First-principles data

Formula & Symmetry & Functional & Remark & Result \\
\hline
Ag3SbS2Te2 & C2, no. 5 & r²SCAN & - & ω_max(Γ) of the simulation cell 317.4 cm-1 \\
VFe & Pm-3m & PET-OMat-S (machine-learned potential) & - & ω_max(Γ) of the simulation cell 296.2 cm-1 \\
scandium nitride & P4_2/mnm, no. 136 & HSE & - & ω_max(Γ) of the simulation cell 681.7 cm-1 \\
Zn2ZrTiN4 & P2/m, no. 10 & HSE & - & ω_max(Γ) of the simulation cell 698.1 cm-1 \\
Ba4ZrSnO8 & Cmmm & r²SCAN & - & ω_max(Γ) of the simulation cell 751.2 cm-1 \\
Mg3Hf2TiIr3Ga3 & Imm2, no. 44 & HSE & - & ω_max(Γ) of the simulation cell 366.8 cm-1; alloy formation enthalpy from the F-43m parent compounds MgTiIrGa and MgHfIrGa -0.763 meV atom⁻¹ \\
cadmium selenide & P4_2/mnm, no. 136 & GGA-PBEsol & - & ω_max(Γ) of the simulation cell 195.5 cm-1 \\
CsNaMg2As2 & P4mm & GGA-PBEsol & - & ω_max(Γ) of the simulation cell 341.5 cm-1 \\
CaFe2HfO6 & R3, no. 146 & r²SCAN & not the ground state & ω_max(Γ) of the simulation cell 670.0 cm-1; largest on-site spin moment 4.033 μB \\
antimony selenobromide & P3m1, no. 156 & HSE06+D3 & - & ω_max(Γ) of the simulation cell 218.5 cm-1 \\
Co2AsPO8 & P-1 & r²SCAN+D3(BJ) & - & ω_max(Γ) of the simulation cell 758.5 cm-1; alloy formation enthalpy from the C2/m parent compounds CoAsO4 and CoPO4 5.721 meV atom⁻¹ \\
Mg3Te2S & Cc & r²SCAN & - & ω_max(Γ) of the simulation cell 316.3 cm-1; alloy formation enthalpy from the F-43m parent compounds MgTe and MgS 26.48 meV atom⁻¹ \\
SrMg2BiSb & Cmcm, no. 63 & PET-OMAD-S (machine-learned potential) & - & ω_max(Γ) of the simulation cell 290.4 cm-1 \\
Li3Ti3Ir3Sn2Si & Imm2 & r²SCAN & - & ω_max(Γ) of the simulation cell 468.2 cm-1; alloy formation enthalpy from the F-43m parent compounds LiTiIrSn and LiTiIrSi 7.101 meV atom⁻¹ \\
ZnGa2Se3S & Cm, no. 8 & HSE & - & ω_max(Γ) of the simulation cell 327.9 cm-1; alloy formation enthalpy from the I-42m parent compounds ZnGa2Se4 and ZnGa2S4 4.355 meV atom⁻¹ \\
ScF3 & Pm-3m & GGA-PBEsol & - & ω_max(Γ) of the simulation cell 635.2 cm-1 \\